First-principles data

## Ruddlesden-Popper phase Sr4Ti3O10, (001) film at +3% biaxial strain, space group Aea2
GGA-PBEsol results
remark: not checked against measurements; the Ruddlesden-Popper cell can't hold tilts that may lower it
deformation energy vs. the unstressed lattice: 243.5 meV per formula unit
average in-plane stress (tensile positive): 5.2 GPa

## zinc-blende ZnS(110), with one H2S for each top Zn, a third of them split into SH and H, band of the S-H stretch of SH2 bonded to Zn (the 5th highest in wavenumber of 6 such; one mode per cell), 1.2 nm² cell
rev-vdW-DF2 results
band position (harmonic approximation): 2164 cm⁻¹

## rearranged, fluorinated (-111) surface of monoclinic ZrO2 with fluorine on it, after exchange of 3.0 oxygen atoms per square nanometer for 2 F each, 1.33 nm² cell
r2SCAN+rVV10 results
remark: a rebuilt layer, which a real surface needn't reach
N_broken (back bonds, per cell): 5

## otherwise Cl-terminated Si(001)-(2×1), reaction GeH4(g) → GeH3* + H* (dissociative adsorption) at the two atoms of one dimer (bare Si and bare Si), 2.36 nm² cell
transition-state theory on HSE06-D3(BJ)//r2SCAN+rVV10 results
remark: r2SCAN+rVV10 missed its lab check on barriers
log₁₀ of the rate of crossing the barrier from the gas, per free site, in s⁻¹, at p = 1 Torr and T = 1000 °C: 4.5
log₁₀ of the first-order rate constant for reaction from the adsorbed state, in s⁻¹, at 400 °C: 10.4
log₁₀ of the first-order rate constant for reaction from the adsorbed state, in s⁻¹, at 600 °C: 10.9
log₁₀ of the first-order rate constant for reaction from the adsorbed state, in s⁻¹, at 800 °C: 11.2
log₁₀ of the first-order rate constant for reaction from the adsorbed state, in s⁻¹, at 1000 °C: 11.4